DFT results

r²SCAN gives O solute at the (11-21)[1-100] STGB in hcp Ru (interstitial solute, 2.39×10¹⁴ atoms/cm²) a shortest O-Ru distance of 1.92 Å, a Bader charge of the O solute of -1.00 e and an expansion normal to the boundary, relative to the clean one of 0.15 Å.